formula, symmetry, case, theory, real part of the refractive index at 589 nm (provided the direct gap exceeds the photon energy), refractive-index anisotropy Δn at 589 nm (when below the direct energy gap)
CuLiO2, P21/c, "gap: HSE06, wavelength: 589, thickness: 500", "r²SCAN+rVV10 with independent particles and HSE06's gap, at 589 nm", 3.58, 0.892
gallium trifluoride (GaF3), R-3c, "gap: HSE06, wavelength: 589, thickness: 500", "r²SCAN with independent particles and HSE06's gap, at 589 nm", 1.46, 0.001